Sr4MoAlO8 (Cmmm), neutral native molybdenum interstitial (Mo_i), pure-element reservoirs, 28-atom supercell by BEEF-vdW (remark: doubtful: it includes the strain energy of another functional's geometry) => E_form 8.91 eV
Ag2GeTe3(110) (Cmc21), 6.6 Å thick layer by DFT (PBEsol) => E_surf 0.23 J m-2